First-principles data

Task: estimate the rev-vdW-DF2 result for the band of the Ru-C stretch of C bonded to O and Ru (one mode per cell) at the reacting site after the step W(CO)6 → W(CO)5* + CO* on adsorbate-free Ru(0001) (1.0 nm² supercell) (remark: not checked against measurements; the product may have lower forms).
Answer: absolute IR intensity A per cell (E-field perpendicular to the surface) 0.2 km/mol